InO₆PtTe (P4₂nm) / DFT (r2SCAN) / per-atom electron population of the occupied Pt(5d) states 7.6 / platinum 5d band centre (filled states only, Fermi level at zero) -4.63 eV / per-atom electron population of the occupied In(5s) states 0.5 / indium 5s band centre (filled states only, Fermi level at zero) -7.22 eV / per-atom electron population of the occupied In(5p) states 0.7 / indium 5p band centre (filled states only, Fermi level at zero) -5.74 eV